InGaZnO4 in a low-density amorphous state at 5.53 g/cm³, O atom (bonded to 1 In, 2 Ga and 1 Zn; 3.67 Å from the defect) at an O vacancy (charge +2; the missing O was bonded to 1 Ga and 3 Zn; nearest metals Ga at 2.3 Å, Zn at 2.6 Å, Zn at 3.1 Å, Zn at 3.5 Å and Ga at 3.6 Å)
functional: HSE06 on r2SCAN geometries
remark: such values missed their lab check; a learned potential made the glass
quadrupole coupling C_Q of ¹⁷O: -3.10 MHz